Computed values

tetragonal ZnCu5Se (P4/mmm, no. 123), fixed Ni5ZnSe cell by HSEsol => calculated band-gap energy 0.00 eV
tetragonal NiCaGeH (P4/nmm, no. 129) by BEEF-vdW => calculated band-gap energy 0.00 eV
trigonal Ca3S2Se (P-3m1, no. 164), (10-10) in-plane biaxial strain of -1.2% by DFT (PBEsol) => calculated band-gap energy 1.86 eV
Cs2KRbAu4Se4 (Imm2), -2% uniaxial strain along [100] by WC => calculated band-gap energy 1.63 eV
monoclinic RhKTe2 (C2/m, no. 12) by r2SCAN+SOC => calculated band-gap energy 0.39 eV
orthorhombic KRb2CsF4 (Imm2, no. 44) by r2SCAN meta-GGA => calculated band-gap energy 5.61 eV
monoclinic SiBr2Cl (C2/m, no. 12) by r2SCAN+D3(BJ) => calculated band-gap energy 4.74 eV
cubic strontium hexafluorogermanate (Fm-3m, no. 225), (111) in-plane biaxial strain of -2.4% by r2SCAN+SOC => calculated band-gap energy 7.31 eV
rhombohedral CuK5Sb2 (R-3m, no. 166) by DFT-LDA => calculated band-gap energy 0.64 eV
monoclinic Mn2PbI6 (C2/m, no. 12) by optB88-vdW+U => calculated band-gap energy 2.52 eV
HfSnSSe3 (P3m1), at 1.5 GPa by rVV10 => calculated band-gap energy 0.36 eV
La2AlSi (Amm2) by HSE06 hybrid DFT => calculated band-gap energy 0.00 eV